Computed values

SiMe3Cl adsorbed on bare monoclinic HfO2(001), coverage 0.95 per nm², intact; r2SCAN+rVV10 (remark: the surface is metastable, as it has a lower form; at best metastable, as a reacted form is lower in r2SCAN+rVV10; a bond of the surface opens); surface deformation energy: 0.29 eV; deformation energy of the adsorbate: 0.14 eV; interaction energy (E_int) of the distorted fragments, adsorbate and surface: -1.82 eV; change in nonlocal dispersion energy on adsorption: -0.41 eV
AlBr3 adsorbed on hydroxylated α-cristobalite SiO2(101) with 4.9 single Si–OH groups per nm², coverage 0.61 per nm², intact; r2SCAN+rVV10; surface deformation energy: 0.47 eV; deformation energy of the adsorbate: 0.40 eV; interaction energy (E_int) of the distorted fragments, adsorbate and surface: -2.56 eV; change in nonlocal dispersion energy on adsorption: -0.28 eV; ΔZPE of adsorption: 0.02 eV; highest harmonic vibrational frequency of the adsorbate: 471 cm-1